At the rev-vdW-DF2 level, Ir(acac)(CO)2 adsorbed on Zn-precovered Ir(111) (15.5 Zn/nm²) (1.61 nm² cell, acac: acetylacetonate) shows a Bader charge on the adsorbate (net) of -0.11 e, a ΔWF on adsorption of -0.47 eV and a highest harmonic wavenumber of the adsorbate of 3111 cm⁻¹.

According to DFT-LDA, zinc blende AlN co-doped with 8.33% Sr and 8.33% Si on the cation sites (unstressed, disorder represented by a single Al40Sr4Si4N48 quasirandom cell) (remark: not checked against measurements) has a unit-cell edge length a of 4.413 Å.